Q: What does r2SCAN+rVV10 give for the (001) surface of YTe2 in P4/nmm (ending in half a plane of Te over Y)?
A: The surface energy is 0.50 J/m².

Q: What does r2SCAN give for the TaZrBa₂O₆(111) surface in Fm-3m (terminated by a half layer of Zr over BaO₃)?
A: The surface relaxation Δz of the outer Zr atoms (relative to the slab center, outward positive) is -0.35 angstrom.

Task: estimate the r2SCAN result for the alpha′-InAg₃(110) surface (terminated by 2 Ag over AgIn).
Answer: work function Φ 4.10 eV

Task: estimate the r2SCAN with HSE06 band edges result for a vanadium-on-Ca substitution in orthorhombic Ca₂Ge (Wyckoff position 4c at (0.15, 0.25, 0.58), growth conditions giving the defect its lowest formation energy).
Answer: energy of defect formation with the Fermi level at the gap centre 1.27 eV

Q: What does r2SCAN give for the (001) surface of ThPt2Ge2 in P4/nmm (ending in Pt over 2 Ge)?
A: The work function Φ is 4.89 eV.

Q: What does r2SCAN give for a neutral Zr vacancy defect (Va_Zr) in Ga₄V₂Zr in I4/mmm (Zr-rich)?
A: The defect formation energy is 2.28 eV.

Q: What does r2SCAN give for the In₆TeO₁₂(0001) surface in R-3 (terminated by 3 O over 3 O and 3 In, from the bulk band edges)?
A: The electron affinity χ is 5.48 eV.

Task: estimate the HSE06 result for a Cu vacancy defect (Vac_Cu) in ZnCu₂SiSe₂S₂ in C2.
Answer: transition level ε(0/-) measured from the VBM 0.11 eV and transition level ε(0/-) measured down from the CBM 1.95 eV

Q: What does r2SCAN with HSE06 band edges give for S on F's site in SrAlF5 in P21/c (site 4e at 0.22 0.61 0.85) (remark: further charges may be stable)?
A: The PL FWHM (300 K, hole capture, initial charge -1) is 0.75 eV.

Q: What does r2SCAN give for the (11-20) surface of SrZnPdF6 in P312 (ending in F over F and F)?
A: The on-site magnetic moment μ of the outermost Pd atoms is 0.00 μB.

Q: What does r2SCAN give for the Ti₅Sr₄Si₄O₂₂(010) surface in C2/m (terminated by a half layer of Ti₂O₁₂ over Sr₄Ti₃Si₄O₁₀)?
A: The height of occupied surface states above the valence-band maximum (VBM) is 1.21 eV and the isotropic part of the surface stress tensor (positive for tension) is 1.6 N/m.

Task: estimate the r2SCAN result for LaPd in Cmcm.
Answer: smallest palladium–palladium separation d_min 3.03 angstrom and minimum La–Pd interatomic distance 3.08 angstrom